First-principles data

crystal & space group & case & functional & remark & result \\
\hline
Sc3Ag2Zn & P4/mmm & - & MS-PBEl & - & density of states within about 0.2 eV of the Fermi level 0.708 states/eV per atom \\
Ca3Zn2Ga & P4/mmm & - & rev-vdW-DF2 & - & density of states within about 0.2 eV of the Fermi level 0.534 states/eV per atom \\
PtTe2 & P-3m1 & - & DFT-PBEsol & - & density of states within about 0.2 eV of the Fermi level 0.417 states/eV per atom; mean Fermi velocity 5.803 10⁵ m/s \\
NiB & Cmcm & -3% uniaxial strain along [010] & TM & - & density of states within about 0.2 eV of the Fermi level 0.288 states/eV per atom; mean Fermi velocity 4.458 10⁵ m/s; energy relative to the unstrained cell 9.669 meV/atom; uniaxial stress, positive in tension -13.42 GPa \\
SrAlSi & P4/nmm & constrained to the CaAlSi lattice & DFT-HSE06 & - & density of states within about 0.2 eV of the Fermi level 0.608 states/eV per atom \\
BaGeSb & P-6m2 & - & DFT-r2SCAN & doubtful & density of states within about 0.2 eV of the Fermi level 0.440 states/eV per atom; mean Fermi velocity 6.612 10⁵ m/s \\
Ti6Ga2C & P4/mmm & - & DFT (LDA) & - & density of states within about 0.2 eV of the Fermi level 1.039 states/eV per atom \\
ScZrRuPt & F-43m & +2% biaxial strain parallel to (001) & SOGGA & - & density of states within about 0.2 eV of the Fermi level 0.628 states/eV per atom; mean Fermi velocity 4.869 10⁵ m/s; mean in-plane stress, positive in tension 1.550 GPa \\
rock salt HfN & - & -1% biaxial strain parallel to (111) & DFT (LDA) & - & density of states within about 0.2 eV of the Fermi level 0.288 states/eV per atom; mean Fermi velocity 11.24 10⁵ m/s; energy relative to the unstrained cell 3.857 meV/atom; mean in-plane stress, positive in tension -5.168 GPa \\
VSe2 & R-3m & - & DFT (LDA) & - & density of states within about 0.2 eV of the Fermi level 0.871 states/eV per atom; mean Fermi velocity 2.672 10⁵ m/s; largest spin moment on one atom 0.005 μB \\
MgScPtCu & F-43m & - & DFT-PBEsol & - & density of states within about 0.2 eV of the Fermi level 0.581 states/eV per atom; mean Fermi velocity 6.004 10⁵ m/s; shear modulus (Hill average) 41.46 GPa; Young's modulus (Hill average) 111.1 GPa; elastic constant C11 145.5 GPa; elastic constant C12 100.8 GPa \\
IrCu & I41/amd & constrained to the IrRh lattice & MS-B86bl & - & density of states within about 0.2 eV of the Fermi level 1.013 states/eV per atom; mean Fermi velocity 2.804 10⁵ m/s \\
TiW2C2 & Immm & - & optB86b-vdW & - & density of states within about 0.2 eV of the Fermi level 0.418 states/eV per atom \\
MgYIr2Ga2 & P-3m1 & +2% biaxial strain parallel to (0001) & LDA+SOC & - & density of states within about 0.2 eV of the Fermi level 0.328 states/eV per atom \\
ordered V3W0.5Mo0.5 & Amm2 & - & vdW-DF2 & - & density of states within about 0.2 eV of the Fermi level 1.388 states/eV per atom \\
AlB2-type TiB2 & - & uniaxially strained by -2.25% along [11-20], zero transverse strain & DFT-r2SCAN & - & density of states within about 0.2 eV of the Fermi level 0.128 states/eV per atom; energy relative to the unstrained cell 9.547 meV/atom; uniaxial stress, positive in tension -16.31 GPa \\
Hf3Zn & P4/mmm & - & LAK & - & density of states within about 0.2 eV of the Fermi level 0.840 states/eV per atom; mean Fermi velocity 3.209 10⁵ m/s \\
HfZrCo2Zn & Imm2 & uniaxial strain ε = +2.25% along [010] & DFT-PBEsol & - & density of states within about 0.2 eV of the Fermi level 0.908 states/eV per atom; energy relative to the unstrained cell 4.806 meV/atom; uniaxial stress, positive in tension 4.221 GPa \\
Sc6Ga2N & Fm-3m & +0.5% biaxial strain parallel to (001) & DFT (LDA) & - & density of states within about 0.2 eV of the Fermi level 0.852 states/eV per atom \\
HfTi2B6 & P6/mmm & constrained to the HfZr2B6 lattice & HSE12 & - & density of states within about 0.2 eV of the Fermi level 0.109 states/eV per atom \\
Mo2O3 & R-3c & uniaxially strained by +1.5% along [11-20], zero transverse strain & optB86b-vdW & - & density of states within about 0.2 eV of the Fermi level 0.160 states/eV per atom \\
Au2Cu & I4/mmm & - & DFT-HSE06 & - & density of states within about 0.2 eV of the Fermi level 0.240 states/eV per atom; mean Fermi velocity 12.99 10⁵ m/s \\
TiRhPdCu & Pmmm & constrained to the ZrRhPdCu lattice & DFT-r2SCAN & - & density of states within about 0.2 eV of the Fermi level 0.314 states/eV per atom; mean Fermi velocity 3.009 10⁵ m/s \\
SrNbO3 & I4/mcm & - & AM05 & - & density of states within about 0.2 eV of the Fermi level 0.264 states/eV per atom \\
Pd2In3 & P-3m1 & uniaxial strain ε = +1.2% along [0001] & DFT-HSE06 & - & density of states within about 0.2 eV of the Fermi level 0.239 states/eV per atom; uniaxial stress, positive in tension 1.737 GPa \\
ordered In0.5Ga0.5As0.5Sb0.5 & P4mm & +1.5% biaxial strain parallel to (001) & LDA (VWN) & - & density of states within about 0.2 eV of the Fermi level 0.382 states/eV per atom; mean Fermi velocity 7.864 10⁵ m/s \\
Sr2Au3Pb & R-3m & constrained to the Sr2Au3Ge lattice & optB88-vdW & doubtful & density of states within about 0.2 eV of the Fermi level 0.388 states/eV per atom \\
La3GaC & Pm-3m & constrained to the Gd3GaC lattice & HSE03 & - & density of states within about 0.2 eV of the Fermi level 0.575 states/eV per atom \\
Ta2Fe & P-3m1 & under 2.5 GPa & DFT (LDA) & - & density of states within about 0.2 eV of the Fermi level 0.806 states/eV per atom \\
W2TaSi6 & Fmmm & - & HISS & - & density of states within about 0.2 eV of the Fermi level 0.206 states/eV per atom \\
RuCu5 & Cmmm & - & r2SCAN+rVV10 & - & density of states within about 0.2 eV of the Fermi level 0.771 states/eV per atom \\
W3RhAl4 & Cmmm & - & DFT (LDA) & - & density of states within about 0.2 eV of the Fermi level 0.481 states/eV per atom \\